With r2SCAN on HSE06 geometries, we obtain for fluorine at the oxygen position complexed with fluorine at an interstitial site (F$_\text{O}$–F$_\text{i}$) in ZnGaInO$_4$ (P2/m) (Ga and Zn ordered in rows, charge +1, spin 1/2, on the O site with 2 Ga and 2 Zn at a mean 1.99 Å, about C1 symmetry, nucleus: Zn with 5 O at 1.96 to 2.13 Å, 2.13 Å from the atom with the most spin) (remark: the isotropic part lacks core polarization) an a$_{iso}$(⁶⁷Zn) of -21.8 MHz and a ⁶⁷Zn dipolar hyperfine coupling T (A∥ = a$_{iso}$ + 2T) of 1.79 MHz.
With PBEsol on HSE06 geometries, we obtain for lithium at the zinc position complexed with a zinc vacancy (Li$_\text{Zn}$–V$_\text{Zn}$) in wurtzite ZnO (charge -2, spin 1/2, about C1 symmetry, nucleus: Zn with 4 O at 1.95 to 1.97 Å, 1.97 Å from the atom with the most spin) (remark: the isotropic part lacks core polarization) an a$_{iso}$(⁶⁷Zn) of -19.6 MHz and a ⁶⁷Zn dipolar hyperfine coupling T (A∥ = a$_{iso}$ + 2T) of -2.40 MHz.